First-principles data

At the PBE+D4 level, cubic lithium sulfide shows a second-order elastic constant C44 of 36.05 GPa, an isotropic Poisson ratio (VRH) of 0.182, an isotropic aggregate V_P of 7.296 km s⁻¹, a polycrystalline transverse sound velocity of 4.549 km s⁻¹ and a θ_D from the mean sound velocity of 606.0 K.